Relaxed structures from a DFT study of interstitial C near the interface of Al2O3 on 4H-SiC(0001)

They can include metastable forms and reference structures, such as a clean host or a free molecule. Learned potentials proposed many of the starting structures, and made any amorphous part.

A periodic cell (Al50C76H4O81Si75), relaxed in r2SCAN:
286
Lattice="11.0974 0 0 -0.4268 11.0892 0 0.2194 0.2714 24.2736" pbc="T T T"
C 8.187 0.808 0.102
C 5.63 9.638 0.108
C 10.329 3.088 0.228
C 7.312 3.746 0.212
C 4.281 4.436 0.172
C 6.489 6.654 0.216
C 3.441 7.509 0.231
C 0.443 8.202 0.185
C 8.696 8.917 0.243
C 2.594 10.472 0.239
C 0.055 0.109 0.26
C 5.173 1.515 0.304
C 2.213 2.339 0.379
C 1.296 5.238 0.373
C 9.462 5.979 0.428
Si 6.498 0.271 0.775
Si 8.61 2.526 0.787
Si 5.606 3.267 0.838
Si 4.742 6.186 0.753
Si 1.715 7.018 0.845
Si 6.911 8.403 0.761
Si 3.976 9.213 0.799
Si 0.857 9.908 0.828
Si 9.002 10.691 0.838
Si 0.458 1.847 0.889
Si 7.731 5.448 0.901
Si 3.488 1.066 0.969
Si 2.64 4.06 1.008
Si 9.925 7.698 0.982
Si 10.71 4.746 1.058
C 3.992 9.226 2.63
C 6.481 0.307 2.699
C 8.602 2.53 2.722
C 5.596 3.264 2.747
C 4.737 6.224 2.703
C 6.934 8.439 2.688
C 0.87 9.949 2.712
C 9.015 10.678 2.736
C 3.462 1.052 2.82
C 0.488 1.81 2.785
C 7.731 5.468 2.789
C 1.771 7.018 2.758
C 9.892 7.703 2.842
C 2.617 4.044 2.86
C 10.728 4.757 2.89
Si 2.267 8.818 3.185
Si 5.218 7.944 3.319
Si 1.743 0.542 3.415
Si 9.862 1.306 3.391
Si 6.894 2.03 3.356
Si 3.903 2.786 3.434
Si 9.001 4.239 3.433
Si 6.014 4.989 3.387
Si 3.04 5.798 3.432
Si 8.173 7.197 3.401
Si 10.275 9.445 3.401
Si 7.313 10.166 3.361
Si 4.358 10.91 3.374
Si 0.909 3.516 3.466
Si 0.089 6.5 3.471
C 2.662 8.933 4.903
C 5.313 7.884 5.244
C 1.709 0.512 5.312
C 9.844 1.3 5.298
C 6.878 2.028 5.271
C 3.881 2.744 5.32
C 0.902 3.495 5.346
C 8.991 4.227 5.323
C 6.009 4.967 5.289
C 3.033 5.75 5.345
C 8.184 7.173 5.296
C 10.128 9.451 5.288
C 7.266 10.159 5.27
C 4.363 10.918 5.275
C 0.032 6.425 5.356
C 1.648 8.519 5.685
Si 6.46 0.314 5.912
Si 3.444 0.993 5.917
Si 0.454 1.773 5.946
Si 8.563 2.515 5.934
Si 5.596 3.246 5.922
Si 7.718 5.465 5.928
Si 4.764 6.214 5.932
Si 9.854 7.69 5.935
Si 6.943 8.412 5.918
Si 4.141 9.147 5.878
Si 8.926 10.681 5.923
Si 2.614 3.987 5.955
Si 10.693 4.703 5.963
Si 0.641 9.962 5.988
Si 1.687 6.791 6.148
C 6.43 0.278 7.801
C 3.45 1.009 7.802
C 0.461 1.758 7.835
C 8.553 2.501 7.827
C 5.597 3.246 7.812
C 2.605 3.968 7.846
C 7.725 5.467 7.814
C 4.746 6.199 7.824
C 9.857 7.688 7.818
C 6.875 8.417 7.812
C 3.882 9.127 7.774
C 8.979 10.652 7.818
C 10.702 4.705 7.851
C 0.855 9.895 7.863
C 1.732 6.855 7.979
Si 5.16 1.515 8.428
Si 2.593 10.377 8.425
Si 8.117 0.775 8.457
Si 2.181 2.24 8.457
Si 10.261 2.979 8.46
Si 7.296 3.759 8.467
Si 4.317 4.47 8.456
Si 1.308 5.149 8.544
Si 9.427 5.965 8.462
Si 6.454 6.69 8.467
Si 3.461 7.41 8.476
Si 0.452 8.146 8.498
Si 8.57 8.919 8.457
Si 5.589 9.637 8.458
Si 10.686 11.13 8.477
C 5.16 1.529 10.301
C 10.252 2.964 10.344
C 9.443 5.981 10.336
C 8.561 8.921 10.336
C 2.598 10.389 10.344
C 8.1 0.765 10.352
C 2.186 2.247 10.368
C 7.304 3.779 10.385
C 4.312 4.466 10.353
C 1.309 5.155 10.428
C 6.454 6.685 10.354
C 3.448 7.418 10.373
C 0.465 8.139 10.383
C 5.569 9.633 10.365
C 10.705 11.102 10.353
Si 0.461 1.744 10.929
Si 8.533 2.486 10.918
Si 5.604 3.243 10.939
Si 8.975 10.639 10.935
Si 6.387 0.274 10.986
Si 3.476 1.031 10.961
Si 2.614 3.965 10.979
Si 10.668 4.702 10.979
Si 4.754 6.196 10.966
Si 1.739 6.889 10.99
Si 9.84 7.703 10.988
Si 6.858 8.405 11.009
Si 3.864 9.14 10.967
Si 0.895 9.863 10.967
Si 7.77 5.524 11.053
H 0.503 1.711 12.404
H 4.724 6.166 12.459
O 6.169 0.32 12.616
O 3.619 1.118 12.639
O 8.413 2.434 12.578
O 5.588 3.168 12.611
O 10.552 4.662 12.559
O 9.731 7.884 12.64
O 6.892 8.28 12.61
O 3.741 9.236 12.621
O 0.888 9.68 12.614
O 9.05 10.722 12.568
O 2.765 3.983 12.656
O 7.979 5.695 12.685
O 1.831 6.85 12.654
Al 4.245 10.808 13.486
Al 3.983 2.872 13.586
Al 8.096 7.427 13.574
Al 9.331 4.105 13.686
Al 2.008 8.48 13.688
Al 10.162 9.428 13.711
Al 9.556 1.042 13.765
Al 6.891 2.357 13.766
Al 2.557 5.427 13.939
O 10.313 2.62 14.144
O 10.49 11.125 14.409
O 7.952 1.026 14.615
O 5.125 1.925 14.645
O 7.72 3.767 14.61
O 8.685 8.915 14.629
O 2.714 10.148 14.608
O 3.933 4.392 14.739
O 2.887 7.093 14.738
O 0.464 8.739 14.783
O 2.046 1.716 14.851
Al 1.108 11.084 14.859
Al 0.702 2.826 15.046
O 1.259 4.571 14.959
O 9.75 5.229 15.07
O 5.162 10.433 15.132
O 7.608 6.824 15.251
Al 7.92 5.141 15.747
Al 6.679 11.172 15.783
Al 0.133 5.511 15.979
Al 3.833 9.614 16.071
Al 8.14 8.388 16.233
Al 4.737 1.392 16.267
Al 4.441 4.412 16.423
Al 2.849 7.173 16.496
O 10.966 2.41 16.625
O 0.985 6.896 16.643
Al 0.378 8.623 16.609
O 0.599 10.696 16.602
O 6.231 4.395 16.76
O 4.537 8.005 16.832
O 6.397 1.384 16.896
O 2.32 8.893 16.858
O 7.37 10.019 16.906
O 3.482 11.123 17.027
O 4.052 2.793 17.143
O 9.705 8.463 17.152
O 8.872 5.074 17.331
O 3.256 5.546 17.271
Al 0.238 0.96 17.546
O 0.337 4.722 17.635
Al 6.849 2.954 17.691
Al 10.032 3.586 17.74
O 7.29 7.453 17.726
Al 1.924 10.465 17.85
O 8.53 2.628 18.062
Al 5.626 7.784 18.219
O 1.849 1.127 18.355
Al 1.869 5.196 18.407
Al 8.644 6.489 18.369
O 9.664 11.239 18.527
Al 3.274 2.145 18.588
O 0.586 9.077 18.602
Al 7.124 10.321 18.685
O 5.543 9.496 18.883
Al 9.906 9.086 18.971
O 10.626 2.64 19.221
O 2.372 3.586 19.2
Al 9.15 1.476 19.38
O 6.168 3.47 19.354
O 9.831 7.248 19.425
O 2.676 10.044 19.364
O 7.37 0.826 19.542
O 4.601 1.209 19.469
O 5.36 6.465 19.523
O 8.195 9.305 19.603
O 1.692 6.457 19.681
Al 4.304 10.488 19.655
O 8.135 5.522 19.777
Al 1.79 8.427 19.813
Al 6.474 5.125 19.947
Al 1.002 2.864 20.101
Al 5.922 2.059 20.451
O 3.414 8.159 20.55
Al 9.438 6.29 20.926
O 10.226 9.725 20.921
O 1.523 1.389 21.01
Al 4.425 6.914 21.073
O 9.624 1.188 21.173
O 0.676 4.196 21.186
Al 1.51 5.823 21.427
Al 8.546 9.198 21.395
O 4.534 10.348 21.418
Al 11.159 0.288 21.46
O 1.38 9.062 21.506
O 4.422 2.577 21.595
O 3.422 5.484 21.596
O 11.024 6.84 21.737
O 8.301 7.412 21.719
O 7.207 2.353 21.785
O 6.449 5.158 21.786
O 5.751 7.899 21.837
O 7.309 10.386 21.929
O 9.253 4.697 22.021
Al 3.042 9.345 22.003
Al 2.976 1.467 22.106
Al 8.281 0.967 22.364
Al 5.798 9.625 22.434
Al 7.659 3.967 22.52
Al 0.013 8.51 22.522
Al 3.94 4.08 22.615
Al 6.896 6.799 22.563
Al 10.85 4.212 22.739
O 2.74 10.975 22.987
O 0.368 0.455 23.112
O 3.517 8.013 23.064
O 9.402 9.173 23.102
O 2.605 2.832 23.175
O 1.24 5.261 23.219
H 5.357 1.784 23.484
H 9.733 6.293 23.614

A periodic cell (Al50C76H4O81Si75), relaxed in r2SCAN:
286
Lattice="11.0974 0 0 -0.4268 11.0892 0 0.2194 0.2714 24.2736" pbc="T T T"
C 8.144 0.771 0.12
C 10.288 3.045 0.198
C 7.287 3.725 0.209
C 4.257 4.411 0.169
C 6.46 6.634 0.219
C 3.405 7.479 0.231
C 0.409 8.183 0.172
C 5.559 9.602 0.172
C 0.018 0.075 0.267
C 5.148 1.491 0.312
C 1.258 5.177 0.298
C 8.647 8.892 0.26
C 2.56 10.449 0.256
C 2.186 2.302 0.363
C 9.432 5.96 0.415
Si 6.454 0.237 0.804
Si 8.575 2.494 0.784
Si 5.583 3.246 0.839
Si 4.716 6.164 0.755
Si 1.671 6.943 0.757
Si 6.861 8.377 0.795
Si 0.834 9.89 0.831
Si 0.426 1.818 0.869
Si 7.707 5.429 0.897
Si 3.892 9.175 0.875
Si 8.968 10.662 0.855
Si 3.465 1.04 0.974
Si 2.609 4.019 0.983
Si 10.674 4.709 1.018
Si 9.891 7.68 0.976
C 1.712 6.835 2.619
C 6.432 0.265 2.729
C 8.569 2.499 2.719
C 5.584 3.249 2.749
C 4.717 6.203 2.705
C 6.866 8.419 2.724
C 0.866 9.946 2.714
C 3.454 1.027 2.823
C 0.459 1.793 2.762
C 2.599 3.976 2.828
C 7.714 5.458 2.785
C 9.865 7.697 2.837
C 3.817 9.161 2.754
C 8.994 10.651 2.757
C 10.687 4.71 2.853
Si 2.041 8.581 3.18
Si 1.73 0.562 3.4
Si 9.844 1.29 3.388
Si 6.867 2.003 3.363
Si 3.899 2.756 3.428
Si 0.885 3.497 3.446
Si 8.974 4.214 3.421
Si 6.004 4.98 3.387
Si 3.03 5.709 3.381
Si 0.042 6.446 3.421
Si 8.14 7.194 3.406
Si 5.127 7.933 3.373
Si 10.292 9.435 3.413
Si 7.291 10.144 3.38
Si 4.302 10.861 3.417
C 1.939 8.18 4.899
C 1.724 0.709 5.288
C 9.854 1.311 5.295
C 6.883 2.03 5.278
C 3.923 2.738 5.313
C 0.896 3.539 5.327
C 8.992 4.235 5.313
C 6.032 4.993 5.289
C 3.098 5.594 5.287
C 0.03 6.418 5.312
C 8.172 7.217 5.303
C 5.152 7.945 5.307
C 10.322 9.474 5.309
C 7.307 10.156 5.288
C 4.353 10.917 5.316
C 2.32 9.215 5.672
Si 6.481 0.317 5.928
Si 3.472 1.046 5.929
Si 0.444 1.853 5.939
Si 8.571 2.524 5.932
Si 5.618 3.267 5.922
Si 2.637 3.934 5.939
Si 10.693 4.726 5.944
Si 7.736 5.489 5.926
Si 4.753 6.204 5.933
Si 1.787 6.711 5.905
Si 9.903 7.722 5.919
Si 6.888 8.435 5.936
Si 9.006 10.675 5.926
Si 0.84 10.167 5.984
Si 4.054 9.248 6.123
C 6.469 0.308 7.822
C 3.477 1.048 7.819
C 0.481 1.799 7.831
C 8.584 2.533 7.824
C 5.624 3.275 7.813
C 2.63 3.995 7.827
C 10.729 4.748 7.829
C 7.752 5.498 7.811
C 4.767 6.225 7.825
C 1.799 6.956 7.788
C 9.891 7.719 7.798
C 6.898 8.446 7.833
C 9.018 10.675 7.818
C 0.912 9.954 7.859
C 3.977 9.203 7.966
Si 5.193 1.548 8.44
Si 4.341 4.499 8.449
Si 9.458 6.001 8.447
Si 0.502 8.193 8.425
Si 8.158 0.808 8.457
Si 2.2 2.28 8.46
Si 10.292 3.021 8.455
Si 7.325 3.79 8.463
Si 1.349 5.229 8.459
Si 6.48 6.717 8.472
Si 3.5 7.455 8.479
Si 8.606 8.942 8.451
Si 5.665 9.686 8.547
Si 2.636 10.432 8.497
Si 10.72 11.166 8.475
C 5.192 1.562 10.315
C 10.286 3.005 10.335
C 4.342 4.499 10.345
C 9.474 6.016 10.32
C 0.51 8.176 10.333
C 8.599 8.95 10.332
C 8.14 0.8 10.353
C 2.212 2.292 10.369
C 7.335 3.81 10.379
C 1.347 5.221 10.363
C 6.485 6.716 10.363
C 3.477 7.454 10.378
C 5.633 9.679 10.439
C 2.628 10.44 10.393
C 10.739 11.139 10.352
Si 0.49 1.784 10.929
Si 8.57 2.521 10.911
Si 5.634 3.282 10.937
Si 9.011 10.67 10.932
Si 6.433 0.324 11.019
Si 3.502 1.082 10.979
Si 2.639 4.017 10.955
Si 10.709 4.746 10.953
Si 7.807 5.548 11.045
Si 4.782 6.227 10.968
Si 1.77 6.934 10.976
Si 9.884 7.734 10.966
Si 6.907 8.431 11.034
Si 3.905 9.182 10.99
Si 0.922 9.892 10.966
H 0.529 1.746 12.403
O 10.607 4.689 12.536
H 4.75 6.191 12.459
O 8.438 2.46 12.569
O 5.613 3.216 12.608
O 2.78 4.034 12.637
O 1.838 6.883 12.641
O 9.776 7.902 12.622
O 6.944 8.274 12.629
O 3.782 9.282 12.642
O 0.893 9.678 12.608
O 9.072 10.743 12.567
O 6.205 0.415 12.653
O 3.64 1.175 12.654
O 8.041 5.688 12.681
Al 4.258 10.865 13.503
Al 4.017 2.925 13.575
Al 8.153 7.423 13.578
Al 9.35 4.138 13.651
Al 2.005 8.501 13.697
Al 10.187 9.446 13.705
Al 9.58 1.064 13.768
Al 6.908 2.353 13.75
Al 2.553 5.447 13.933
O 10.332 2.647 14.123
O 10.508 11.142 14.408
O 7.981 1.037 14.624
O 5.137 1.956 14.643
O 7.737 3.771 14.598
O 8.723 8.909 14.63
O 2.714 10.171 14.617
O 3.939 4.418 14.734
O 2.877 7.108 14.738
O 0.474 8.759 14.793
O 2.051 1.727 14.883
Al 1.111 11.104 14.898
Al 0.707 2.835 15.049
O 1.266 4.582 14.962
O 9.76 5.255 15.047
O 7.621 6.827 15.245
O 5.158 10.478 15.151
Al 7.933 5.14 15.73
Al 6.697 11.191 15.791
Al 0.132 5.515 15.98
Al 3.826 9.629 16.078
Al 8.145 8.386 16.226
Al 4.748 1.391 16.254
Al 4.448 4.418 16.419
Al 2.842 7.18 16.496
O 10.945 2.399 16.609
O 0.98 6.9 16.649
Al 0.371 8.628 16.619
O 0.585 10.711 16.63
O 6.238 4.403 16.76
O 4.531 8.012 16.823
O 6.406 1.393 16.898
O 2.313 8.902 16.865
O 7.367 10.014 16.903
O 3.472 11.139 17.036
O 4.067 2.795 17.134
O 9.698 8.457 17.157
O 8.886 5.066 17.314
O 3.257 5.55 17.267
Al 0.221 0.982 17.59
O 0.341 4.705 17.632
Al 6.847 2.961 17.694
Al 10.032 3.571 17.731
O 7.283 7.446 17.719
Al 1.915 10.471 17.862
O 8.525 2.633 18.095
Al 5.618 7.773 18.212
O 1.849 1.137 18.378
Al 1.875 5.18 18.402
Al 8.636 6.476 18.359
O 9.649 11.199 18.54
Al 3.296 2.135 18.574
O 0.571 9.069 18.613
Al 7.112 10.302 18.686
O 5.53 9.482 18.881
Al 9.887 9.077 18.975
O 10.658 2.554 19.17
O 2.392 3.574 19.195
Al 9.135 1.447 19.386
O 6.153 3.458 19.354
O 9.815 7.235 19.422
O 2.665 10.037 19.372
O 7.361 0.805 19.544
O 4.603 1.189 19.467
O 5.346 6.453 19.516
O 8.174 9.289 19.616
O 1.681 6.44 19.673
Al 4.296 10.468 19.666
O 8.121 5.503 19.759
Al 1.776 8.413 19.815
Al 6.46 5.114 19.943
Al 1.023 2.811 20.067
Al 5.916 2.042 20.449
O 3.399 8.146 20.55
Al 9.421 6.27 20.918
O 1.511 1.353 21.023
O 10.197 9.691 20.952
O 0.629 4.155 21.121
Al 4.408 6.897 21.067
O 9.6 1.169 21.181
Al 1.472 5.781 21.401
Al 8.501 9.174 21.409
O 4.512 10.334 21.429
Al 11.136 0.265 21.466
O 1.362 9.044 21.506
O 4.414 2.554 21.589
O 3.4 5.468 21.594
O 11.007 6.82 21.732
O 8.279 7.381 21.713
O 7.19 2.328 21.79
O 6.431 5.139 21.781
O 5.737 7.88 21.835
O 9.227 4.666 22.002
Al 3.019 9.33 22.006
O 7.259 10.358 21.96
Al 2.981 1.43 22.101
Al 8.251 0.936 22.377
Al 7.636 3.946 22.518
Al -0.029 8.507 22.504
Al 5.745 9.592 22.479
Al 3.921 4.057 22.606
Al 6.875 6.778 22.565
Al 10.817 4.135 22.691
O 2.728 10.947 23.004
O 0.327 0.393 23.119
O 3.538 8.027 23.07
O 9.341 9.144 23.116
O 2.599 2.791 23.164
O 1.208 5.157 23.16
H 5.347 1.755 23.492
H 9.704 6.28 23.601

A periodic cell (Al50C76H4O81Si75), relaxed in r2SCAN:
286
Lattice="11.0974 0 0 -0.4268 11.0892 0 0.2194 0.2714 24.2736" pbc="T T T"
C 8.166 0.81 0.107
C 5.581 9.642 0.148
C 10.313 3.091 0.211
C 7.301 3.755 0.203
C 4.27 4.447 0.165
C 6.474 6.665 0.21
C 0.426 8.219 0.183
C 8.666 8.929 0.24
C 0.042 0.112 0.268
C 5.162 1.529 0.3
C 3.422 7.524 0.257
C 2.577 10.489 0.257
C 2.201 2.349 0.367
C 1.282 5.247 0.362
C 9.448 5.99 0.409
Si 6.475 0.278 0.785
Si 8.595 2.533 0.782
Si 5.596 3.28 0.833
Si 4.73 6.199 0.75
Si 1.694 7.029 0.842
Si 6.881 8.414 0.768
Si 0.854 9.918 0.844
Si 8.988 10.698 0.839
Si 0.445 1.857 0.875
Si 7.721 5.458 0.888
Si 3.922 9.224 0.863
Si 3.48 1.085 0.967
Si 2.627 4.069 0.993
Si 10.693 4.751 1.034
Si 9.9 7.714 0.962
C 6.462 0.315 2.708
C 8.592 2.539 2.718
C 5.592 3.281 2.741
C 4.731 6.238 2.692
C 6.895 8.456 2.69
C 3.898 9.231 2.726
C 0.889 9.962 2.727
C 9.011 10.688 2.739
C 3.463 1.078 2.814
C 0.48 1.831 2.77
C 2.61 4.046 2.842
C 7.726 5.482 2.775
C 1.742 6.995 2.754
C 9.862 7.728 2.814
C 10.709 4.756 2.862
Si 5.176 7.964 3.333
Si 2.186 8.756 3.323
Si 1.742 0.585 3.399
Si 9.86 1.322 3.386
Si 6.885 2.044 3.357
Si 3.903 2.808 3.435
Si 8.994 4.252 3.429
Si 6.014 5.005 3.377
Si 3.045 5.781 3.402
Si 0.035 6.498 3.418
Si 8.142 7.218 3.386
Si 10.286 9.46 3.393
Si 7.306 10.178 3.361
Si 4.339 10.93 3.394
Si 0.902 3.537 3.458
C 5.167 7.963 5.246
C 2.199 8.812 5.171
C 1.744 0.595 5.289
C 9.864 1.32 5.289
C 6.881 2.045 5.269
C 3.889 2.805 5.324
C 0.908 3.542 5.338
C 9.023 4.266 5.322
C 6.023 4.999 5.274
C 3.035 5.793 5.317
C 0.028 6.506 5.286
C 8.132 7.221 5.277
C 10.283 9.457 5.286
C 7.301 10.174 5.265
C 4.326 10.928 5.285
Si 1.755 7.117 5.719
Si 6.456 0.319 5.904
Si 3.461 1.06 5.92
Si 0.471 1.814 5.936
Si 8.58 2.541 5.926
Si 5.609 3.278 5.921
Si 7.733 5.492 5.921
Si 4.77 6.242 5.917
Si 9.825 7.73 5.91
Si 6.861 8.455 5.907
Si 3.893 9.195 5.892
Si 0.893 9.961 5.896
Si 8.999 10.682 5.91
Si 2.605 4.049 5.965
Si 10.742 4.781 5.963
C 1.392 7.32 7.455
C 6.439 0.296 7.791
C 3.463 1.002 7.804
C 0.472 1.802 7.823
C 8.575 2.527 7.817
C 5.619 3.25 7.811
C 7.78 5.467 7.806
C 4.897 6.166 7.795
C 9.701 7.734 7.787
C 6.826 8.447 7.798
C 3.873 9.129 7.8
C 0.865 9.956 7.789
C 8.984 10.676 7.798
C 2.633 3.958 7.857
C 10.757 4.767 7.865
C 2.13 6.621 8.348
Si 8.129 0.799 8.438
Si 5.171 1.524 8.425
Si 0.231 8.288 8.415
Si 8.494 8.961 8.439
Si 2.589 10.364 8.449
Si 10.695 11.168 8.431
Si 2.204 2.231 8.458
Si 10.277 3.017 8.457
Si 7.316 3.772 8.464
Si 4.351 4.476 8.458
Si 9.446 5.989 8.467
Si 6.535 6.691 8.455
Si 3.73 7.379 8.521
Si 5.573 9.668 8.451
Si 1.338 5.057 8.685
C 8.111 0.775 10.335
C 5.168 1.532 10.299
C 10.259 2.963 10.341
C 9.461 5.978 10.341
C 6.485 6.691 10.344
C 0.449 8.139 10.292
C 8.554 8.932 10.317
C 10.717 11.1 10.315
C 2.201 2.23 10.368
C 7.316 3.785 10.385
C 4.322 4.469 10.362
C 3.534 7.425 10.41
C 5.58 9.654 10.364
C 2.604 10.38 10.353
C 1.298 5.075 10.537
Si 0.471 1.736 10.916
Si 8.545 2.488 10.913
Si 5.616 3.244 10.938
Si 1.762 6.872 10.88
Si 0.894 9.847 10.934
Si 8.986 10.644 10.91
Si 6.404 0.288 10.983
Si 3.485 1.021 10.962
Si 2.631 3.934 11.012
Si 10.66 4.683 11.024
Si 4.802 6.186 10.996
Si 9.842 7.706 10.964
Si 6.864 8.417 11.004
Si 3.89 9.152 10.984
Si 7.784 5.532 11.054
H 0.503 1.693 12.391
H 4.797 6.129 12.487
O 9.065 10.717 12.544
O 6.195 0.362 12.621
O 3.63 1.115 12.639
O 8.424 2.422 12.577
O 5.601 3.16 12.611
O 10.492 4.648 12.595
O 1.845 6.879 12.58
O 9.731 7.883 12.615
O 6.888 8.298 12.605
O 3.771 9.261 12.63
O 0.876 9.645 12.578
O 2.795 3.954 12.681
O 7.947 5.716 12.683
Al 4.257 10.827 13.492
Al 4.01 2.868 13.592
Al 8.087 7.419 13.559
Al 1.994 8.453 13.648
Al 6.893 2.306 13.742
Al 9.319 4.038 13.72
Al 10.17 9.405 13.688
Al 9.567 1.007 13.762
Al 2.563 5.406 13.93
O 10.322 2.576 14.155
O 10.502 11.094 14.395
O 7.964 0.997 14.614
O 5.124 1.892 14.642
O 7.705 3.731 14.614
O 8.69 8.9 14.616
O 2.707 10.139 14.601
O 3.944 4.381 14.749
O 2.866 7.066 14.716
O 0.464 8.714 14.763
O 2.047 1.694 14.873
Al 1.112 11.067 14.863
O 1.26 4.552 14.952
Al 0.707 2.805 15.057
O 9.741 5.173 15.095
O 5.163 10.42 15.13
O 7.617 6.808 15.246
Al 7.91 5.119 15.746
Al 6.678 11.159 15.784
Al 0.132 5.487 15.974
Al 3.821 9.601 16.054
Al 8.143 8.374 16.22
Al 4.731 1.376 16.268
Al 4.438 4.401 16.432
Al 2.837 7.156 16.477
O 10.966 2.394 16.636
O 0.975 6.879 16.634
Al 0.372 8.608 16.59
O 0.589 10.674 16.6
O 6.227 4.384 16.763
O 4.528 7.99 16.811
O 2.309 8.874 16.844
O 6.393 1.37 16.896
O 7.369 10.004 16.904
O 3.475 11.106 17.021
O 4.049 2.778 17.144
O 9.703 8.457 17.143
O 8.85 5.051 17.343
O 3.248 5.536 17.269
Al 0.235 0.938 17.547
O 0.328 4.708 17.634
Al 6.846 2.94 17.688
Al 10.023 3.572 17.743
O 7.284 7.445 17.717
Al 1.918 10.442 17.844
O 8.525 2.604 18.061
Al 5.619 7.775 18.197
O 1.844 1.103 18.357
Al 1.86 5.187 18.403
Al 8.631 6.475 18.366
O 9.662 11.224 18.535
Al 3.263 2.129 18.585
O 0.578 9.071 18.606
Al 7.113 10.308 18.681
O 5.533 9.48 18.876
Al 9.897 9.077 18.965
O 10.612 2.632 19.233
O 2.363 3.573 19.195
O 2.684 10.014 19.347
Al 9.143 1.46 19.385
O 6.163 3.46 19.351
O 9.819 7.241 19.415
O 7.359 0.811 19.545
O 4.592 1.197 19.468
O 5.349 6.457 19.506
O 8.185 9.302 19.605
O 1.684 6.451 19.673
Al 4.301 10.478 19.653
O 8.121 5.522 19.78
Al 1.779 8.426 19.819
Al 6.464 5.117 19.939
Al 0.994 2.858 20.102
Al 5.914 2.05 20.447
O 3.383 8.141 20.584
Al 9.429 6.295 20.921
O 10.21 9.71 20.934
O 1.515 1.384 21.014
Al 4.423 6.903 21.052
O 9.61 1.166 21.182
O 0.67 4.199 21.178
Al 1.503 5.827 21.418
Al 8.519 9.199 21.398
O 4.516 10.34 21.417
Al 11.152 0.276 21.467
O 1.368 9.097 21.505
O 4.418 2.573 21.591
O 3.417 5.483 21.591
O 11.02 6.856 21.726
O 8.288 7.411 21.717
O 7.2 2.349 21.782
O 6.433 5.154 21.779
O 5.732 7.892 21.834
O 9.245 4.7 22.011
Al 3.027 9.349 22.016
O 7.272 10.375 21.95
Al 2.973 1.464 22.108
Al 8.26 0.956 22.369
Al 7.652 3.967 22.511
Al -0.007 8.535 22.508
Al 5.757 9.613 22.462
Al 3.938 4.081 22.606
Al 6.882 6.797 22.557
Al 10.84 4.214 22.725
O 2.75 10.982 23.005
O 0.378 0.426 23.118
O 3.521 8.055 23.1
O 9.371 9.184 23.101
O 2.598 2.839 23.164
O 1.227 5.268 23.208
H 5.356 1.793 23.48
H 9.718 6.304 23.595
